Calculated properties

At the r²SCAN level, the recoil ejection of GaCl from the surface of initially bare GaAs(110), then modified (added Cl: 3.0 per nm²) (kick along the outward normal to the group GaCl as a whole with ligands that it shared with its neighbours, which has 3 Ga-As and 1 Cl-Ga bonds to the surface and whose Ga lies 1.91 Å below the highest atom, 1.35 nm² cell at 0 K) shows a mean Bader charge of the Ga bonded to it (before the kick) of 0.89 e.